Computed values

[SG4] Zr6CN (P-31c, No. 163), substitutional B on the N site, 1 in 4: density of states within about 0.4 eV of the Fermi energy = 0.959 states/eV per atom
[DFT (PBEsol)] (001)-oriented NaCl-type NpSb surface, 9.2 Å film: calculated bandgap energy = 0.00 eV
[r2SCAN+rVV10] Ba2CuGa3Al4 intermetallic (P-4m2, No. 115), neutral Ga vacancy (5-fold site), 30-atom cell, from the pure elements: defect formation enthalpy ΔH_f = 1.82 eV
[optB88-vdW] La4SbAs2Te (P2/m, No. 10), substitutional Se on the Te site, 1 in 4: density of states within about 0.4 eV of the Fermi energy = 0.293 states/eV per atom
[DFT (PBEsol)] iridium palladium germanide IrPdGe2 (Pmn2_1, No. 31): density of states within about 0.4 eV of the Fermi energy = 0.237 states/eV per atom
[DFT (PBEsol)] Y5NiAu4 (P4/mmm), (110) surface, 5.0 Å film: specific surface energy = 1.07 J/m^2
[HSEsol] copper cobalt sulfide CuCoS2, (11-20) thin film, about 12 Å thick (on the ordered crystal's own axes), with Zn for the outermost Co: calculated bandgap energy = 0.00 eV
[SG4] NiCuAl2 intermetallic (Fm-3m, No. 225), substitutional Au on the Cu site, 1 in 8: density of states within about 0.4 eV of the Fermi energy = 0.238 states/eV per atom
[DFT (PBEsol)] (101)-oriented Sr2SbBr surface (I4_1/amd, No. 141), 17.5 Å film: specific surface energy = 0.40 J/m^2
[HISS+SOC] (110)-oriented Ba2CaSeO6 surface (Fm-3m, No. 225), 5.8 Å film: CBM depth below vacuum = 2.44 eV
[DFT (PBEsol)] orthorhombic BeSiN2 (Pna21), In substituting for Be, 1 in 8: net magnetic moment of the simulation cell (spin only) = 1 μB, largest atomic spin magnetic moment = 0.093 μB
[DFT (PBEsol)] potassium technetium fluoride K2TcF6 (P-3, No. 147), substitutional Na on the K site, 1 in 6: ΔE_sub = 0.67 eV
[vdW-DF-cx] KHgTlTe (F-43m), (110) surface, 5.7 Å film (remark: doubtful: the cells may differ in a second way, such as a distortion that only some of them made, so their differences needn't come from the stated change): CBM depth below vacuum = 1.81 eV
[PBEsol+SOC] Co2Pt intermetallic, (001) thin film, about 11 Å thick, with Rh for the outermost Co: largest atomic spin magnetic moment = 1.772 μB, maximum absolute local orbital moment = 0.086 μB
[BEEF-vdW] Ti3Sn intermetallic (Pm-3m, No. 221), substitutional Sc on the Ti site, 1 in 24: density of states within about 0.4 eV of the Fermi energy = 1.510 states/eV per atom
[DFT (PBEsol)] vanadium tungsten silicide VW2Si6 (Immm, No. 71), (010) surface plane, 15.6 Å film: average nearest-neighbour interatomic distance = 2.541 Å, separation of the film's two opposite outermost atomic planes = 14.20 Å, smallest interatomic separation = 2.464 Å
[DFT (PBEsol)] Ti2FeIr intermetallic (Fm-3m, No. 225), neutral antisite Ti on the Fe sublattice, 32-atom cell, from the pure elements: defect formation enthalpy ΔH_f = 0.33 eV
[PBEsol+DMFT] (001)-oriented V surface (Pm-3n, No. 223), 6.5 Å film: highest long-lived on-site d-electron moment in the paramagnetic (PM) phase = 1.119 μB, largest instantaneous d-electron local moment = 2.293 μB, quasiparticle mass renormalisation = 1.637
[HSEsol] Ti2Nb3N5 (C2/m), (010) surface, 6.5 Å film (remark: doubtful: it includes the strain energy of another functional's geometry): specific surface energy = 1.68 J/m^2
[DFT (PBEsol)] marcasite-type RuN2, substitutional Br on the N site, 1 in 16: ΔE_sub = 2.77 eV
[DFT (r2SCAN)] ordered Mg0.125Zn0.875O (C2, No. 5), neutral O vacancy (site 4 of 4), 32-atom cell, from the pure elements: defect formation enthalpy ΔH_f = 4.57 eV
[DFT (PBEsol)] ordered Nb4B2SnSe0.5S0.5 (Imm2, No. 44) (remark: doubtful: the average over energy may be far from the value at the Fermi level itself, and can even change the other way): density of states within about 0.4 eV of the Fermi energy = 0.404 states/eV per atom
[DFT (PBEsol)] Ti4TaRu3Cu2 intermetallic (Cm, No. 8), neutral Ti vacancy (site 1 of 4), 30-atom cell: density of states within about 0.4 eV of the Fermi energy = 0.711 states/eV per atom
[DFT (r2SCAN)] Y3AgCu2 intermetallic (P4/mmm, No. 123): average volume per atom = 21.8 Å3/atom
[hybrid DFT (HSE06)] ordered Ga0.25Al0.75P (Pmm2, No. 25), substitutional Hg on the Al site (site 1 of 2), 1 in 12 (remark: doubtful: it includes the strain energy of another functional's geometry): ΔE_sub = 3.03 eV
[hybrid DFT (HSE06)] silver indium antimonide Ag6InSb (I4/mmm, No. 139): average volume per atom = 19.6 Å3/atom
[DFT (PBEsol)] MgIn2SeSTe2 (P1, No. 1): heat of formation = -0.58 eV atom⁻¹
[DFT (PBEsol)] Al3P2As (P-4m2, No. 115): calculated max. energy gap near E_F = 1.300 eV, calculated highest occupied to lowest unoccupied eigenvalue gap = 1.300 eV
[HISS] (100)-oriented K2HgGeSe4 surface (I-42m, No. 121), 11.9 Å film (remark: doubtful: it includes the strain energy of another functional's geometry): specific surface energy = 0.20 J/m^2
[DFT (PBEsol)] titanium telluride Ti3Te4 (C2/m, No. 12), (110) surface plane, 10.7 Å film: work function Φ = 4.43 eV
[OFR2] Ru3Rh (P63/mmc): density of states within about 0.4 eV of the Fermi energy = 0.924 states/eV per atom
[optB88-vdW] NbPd2 intermetallic (I4/mmm, No. 139), (110) surface plane, 7.1 Å film: work function Φ = 4.86 eV